Calculated properties

With HSE06, we obtain for the Cu–Al complex (Cu_i–Al_Hf) in monoclinic hafnia (charge +1, spin 1/2, about C1 symmetry, nucleus: Hf with 7 O at 2.07 to 2.22 Å and 1 Cu at 2.69 Å, 2.69 Å from the atom with the most spin) a N↑ − N↓ in the atom's Voronoi cell of -0.005 electrons and a Nd↑ − Nd↓ in the atom's PAW sphere of -0.004 electrons.
Calculations on the reaction Mo(C6H6)2* + O* → Mo(cyclo[CCHCHCHCHCH])(C6H6)* + OH* on Mo(111) with harmonic transition-state theory on r²SCAN+rVV10//rev-vdW-DF2 (remark: the same calculation in rev-vdW-DF2 missed its lab check on barriers; an adsorbate's ring lies on the surface, and has nearly left its metal) yield a base-10 logarithm of the per-site reverse rate constant in s⁻¹ at 300 °C and unit coverages of -25.6.
With r2SCAN, we obtain for an O atom (bonded to 3 In and 1 Zn at 1.97 to 2.25 Å) in non-crystalline In-Zn oxide of metal composition In:Zn = 2:1 (defect-free, melt-quenched sample 6) (remark: such values missed their lab check; a learned potential made the glass) a NQCC C_Q for ¹⁷O of 2.12 MHz and a quadrupolar asymmetry parameter ηQ of 0.40.
With LDA, we obtain for Hf0.75Zr0.25O2:Ca (3.12 cat%) in the monoclinic P21/c phase with compensating V_O on 1.56% of sites (fully relaxed Hf23Zr8CaO63 supercell, one special quasi-random structure) (remark: not checked against measurements) an average high-frequency dielectric constant ε∞ of 4.99.
Calculations on the reaction N-Ti(NH2)2(NMe2)* + NH3 → N-Ti(NH2)3* + HNMe2 (co-reactant's ligand exchange; following N-H* + Ti(NMe2)4 → N-Ti(NMe2)3* + HNMe2 and then N-Ti(NMe2)3* + NH3 → N-Ti(NH2)(NMe2)2* + HNMe2 and then N-Ti(NH2)(NMe2)2* + NH3 → N-Ti(NH2)2(NMe2)* + HNMe2; the grafted Ti is bonded to one NH of the surface) on β-Si3N4(0001) functionalized with 6.0 NH2 and 6.0 NH per square nanometer (simulation cell of area 1.50 nm²) with r²SCAN+rVV10 (remark: charges from the smooth valence density) yield an atoms-in-molecules (Bader) charge on the reacting titanium in the activated complex of 2.16 e and an atoms-in-molecules (Bader) charge on the reacting hydrogen in the activated complex of 0.50 e.
Calculations on a struck W lattice atom in tungsten disulphide (2H, bonded to 6 S, 150 atoms at 0 K, r2SCAN+rVV10 lattice, kick [-1 0.73 0.27 -0.02], 55° off bond, 0.8 Å impact parameter with the W atom 3.1 Å ahead, one run after a 51.4 eV kick) with r²SCAN molecular dynamics yield a recoil atom kinetic energy after 9.08 fs of 46.48 eV, a recoil atom kinetic energy after 12.33 fs of 43.36 eV, a recoil atom kinetic energy after 19.21 fs of 35.64 eV, a recoil atom kinetic energy after 29.59 fs of 16.91 eV, a recoil atom kinetic energy after 43.06 fs of 6.13 eV and a recoil atom kinetic energy after 64.42 fs of 2.01 eV.
Calculations on the reaction Ti(N(CH3)2)3(Cp)* → Ti(N(CH3)2)3* + (Cp)* on N/Ti-terminated TiN(100) with r²SCAN+rVV10//rev-vdW-DF2 (remark: the same calculation in rev-vdW-DF2 missed its lab check; the saddle is mainly another motion than the bond's breaking) yield a transition-state energy relative to the adsorbed reactant of 0.80 eV and an Ea,app (from the gas-phase reactant) of -0.96 eV.
With PBEsol, we obtain for Y+P co-substituted HfO2 with the tetragonal P42/nmc structure (cation-site fractions: 3.12% Y, 3.12% P) (fully relaxed Hf30YPO64 supercell, one special quasi-random structure) (remark: the same calculation in r2SCAN+rVV10 missed its lab check) a total energy difference with respect to the polar Pca2_1 polymorph of -10.8 meV per formula unit.
Calculations on an O vacancy in amorphous In-Zn oxide (In:Zn = 1:3) (153-atom sample no. 5) with HISS + transition-state theory with r²SCAN prefactors (remark: a learned potential made the glass; not checked against measurements) yield a diffusion activation energy of the defect (charge state +2, 100–400 °C) of 1.53 eV and a log10 of the Arrhenius prefactor of the diffusivity in cm²/s for charge +2 between 100 and 400 °C of 0.3.
Calculations on an O atom (bonded to 2 Ga and 1 Zn; 3.49 Å from the defect) at an O vacancy holding one H (charge -1; as H on metal; the missing O was bonded to 1 Ga and 3 Zn; nearest metals Zn at 1.6 Å, Zn at 2.2 Å, Zn at 2.2 Å, Ga at 2.3 Å and Zn at 3.3 Å) in amorphous Ga-Zn oxide (Ga:Zn = 1:5) with LAK on r²SCAN geometries (remark: such values missed their lab check; a learned potential made the glass; it may ionize in a larger cell; metals trap two of the electrons, and in HSE06 such forms are almost never as stable as charge +1) yield a NQCC C_Q for ¹⁷O of 4.35 MHz.
Calculations on a free pair of neutral scandium and iron atoms (lowest state found, impact parameter b = 0, vs. Ecm) with scalar-relativistic CCSD(T) (remark: not checked against measurements) yield a minimum approach distance at an energy of 10 eV of 1.278 angstrom, a minimum approach distance at an energy of 30 eV of 1.105 angstrom, a minimum approach distance at an energy of 100 eV of 0.883 angstrom, a minimum approach distance at an energy of 300 eV of 0.690 angstrom, a minimum approach distance at an energy of 1000 eV of 0.504 angstrom and a minimum approach distance at an energy of 3000 eV of 0.3371 angstrom.
With harmonic transition-state theory on r²SCAN+rVV10//rev-vdW-DF2, we obtain for the reaction NiCp2* → Ni(Cp)* + (Cp)* on Ni/Si-terminated NiSi(111) precovered with 2.6 N(CH3)2 per nm² (1.54 nm² cell) (remark: the same calculation in rev-vdW-DF2 missed its lab check on clean surfaces' barriers; any barrier to entering the layer is left out; only an estimate, as no saddle converged; may be too fast, as any rise to the separated fragments isn't counted) a log10 γ (reaction probability per gas-phase collision with the surface, no blocking by the layer, 300 °C) of -7.9.
With DD-RSH-CAM, we obtain for a Nb substitutional on Al (NbAl) in Y3Al5O12 garnet (Wyckoff 16a site, 6-fold coordinated by O, mean neighbour distance 1.92 Å) an E_ZPL (hole capture, initial charge +1) of 4.75 eV, a Franck–Condon shift for hole capture at charge +1 of 1.24 eV, a mean phonon energy Eph for capture of a hole by the +1 charge state of 88 meV, a lower bound on the Huang–Rhys factor S for hole capture in charge state +1 of 14.1, a classical barrier ΔEb for non-radiative hole capture in the +1 charge state of 2.49 eV and a photoluminescence peak energy for radiative recombination of a valence-band hole with the defect in charge state +1 of 3.51 eV.
Calculations on the reaction Co(iPr-amd)2(g) + SiH3N(CH3)2(g) → CoSi(s) + CH3NCH2(g) + 4 CH3CCH(g) + 2 CH3CN(g) + 8 H2(g) + N2(g) (iPr-amd: N,N'-diisopropylacetamidinate) with rev-vdW-DF2 (remark: this method missed its lab check, putting depositions too far uphill) yield a reaction energy without zero-point or thermal corrections of 12.66 eV, a thermodynamic driving force as ΔG of reaction at 200 °C, each gas at 1 bar of 0.69 eV, a thermodynamic driving force as ΔG of reaction at 300 °C, each gas at 1 bar of -1.35 eV and a thermodynamic driving force as ΔG of reaction at 400 °C, each gas at 1 bar of -3.41 eV.
With rev-vdW-DF2, we obtain for Si2H6 adsorbed on the Si-terminated Mo3Si(110) surface pre-covered by 8.9 Cl nm⁻² (A = 1.35 nm²) (remark: this method missed its lab check on clean surfaces; an adsorbed state may be short-lived) an adsorption energy, with more negative values meaning stronger binding of -0.27 eV.
Calculations on a Co substitutional on Al (CoAl) in rhombohedral perovskite LAO (spin-polarized, total moment 1 μB at charge state +1 and 0 μB at charge state 0) with r2SCAN yield a mass-weighted structural difference ΔQ = (Σ mi ΔR_i²)^½ between charge states +1 and 0 of 1.38 amu^½ Å and a largest single-atom relaxation between charge states +1 and 0 of 0.04 angstrom.